With r2SCAN ΔSCF on r2SCAN+rVV10 geometries, we obtain for a B atom (in B2H6; bonded to 3 H, and to O and 2 Mg of the surface) of reacted B2H6 (rearranged) on bare MgO (100) substrate (areal coverage of 0.71 per square nanometer) (remark: not checked against measurements; other products may be lower) a B 1s binding energy minus that of B bonded to 4 H and B in gaseous B2H6 of -1.84 eV, an initial-state contribution to the B 1s core-level shift relative to B bonded to 4 H and B in gas-phase B2H6 of -0.21 eV and a B 1s BE shift due to final-state effects (ref. B bound to 4 H and B in B2H6 vapour) of -1.63 eV.